The Mg_Si defect in beta-trisilicon tetranitride in P6_3/m, hexagonal was studied in HSE06 (remark: not converged with the cell's size; the host's gap may be too narrow), where its transition level ε(−1/0) measured from the VBM equals 0.52 eV and its transition level ε(−1/0) measured down from the CBM equals 5.24 eV.